{"compound": "alpha-Al2O3", "space_group": "R-3c", "system": "Hf on Al's site next to N on O's site", "method": "PBE0", "remark": "Hf_Al–N_O(+4) may not be converged", "binding energy (> 0 is attractive) for Hf_Al (q = +1) + N_O (q = +3) -> (Hf_Al-N_O) (q = +4) [eV]": -1.28}
{"compound": "ordered W0.75Mo0.25S2(0001) slab", "space_group": "P-6m2", "system": "outermost layer S, subsurface W, S, S, W, S, S and Mo, from the bulk band edges", "method": "HSE06 hybrid DFT", "ionization potential [eV]": 5.5}